Computed values

[r2SCAN] V8O19Br [Cm, no. 8]: computed largest gap near EF = 1.889 eV, computed energy gap between occupied and unoccupied states = 0.000 eV